Calculated properties

At the evGW0@PBEsol level, TlCu2InCl6 (R-3) (-1.5% uniaxial strain parallel to [11-20]) shows a theoretical minimum direct energy gap of 3.282 eV.
At the MACE-MPA-0 (machine-learned potential) level, Ga2BiO5 (C2/c) shows a minimum optical phonon frequency ω_min at the Γ point (imaginary modes negative) of -114.9 cm-1.
According to OFR2, Cd3Be2STe4 (Cm) has an electron effective mass of 0.15 mₑ.
According to GGA-PBEsol, Hf2Cu2GeSiAs2 (P-4m2) has a minimum optical phonon frequency ω_min at the Γ point (imaginary modes negative) of 79.24 cm-1.
At the r²SCAN level, In2Al4PSb5 (Cm) shows a theoretical minimum direct energy gap of 0.706 eV.
According to r²SCAN, BaSrMg5Au5 (Pmmm) has a theoretical Eg of 0.00 eV.
According to GGA-PBEsol, ordered Cd0.5Zn0.5O (I4_1/amd) (at 2.5 GPa) has a N(E) within ~0.2 eV of EF of 0.114 states/eV per atom.
According to optPBE-vdW, TiNbPd8 (P4/m) (at 6 GPa) has a theoretical Eg of 0.00 eV.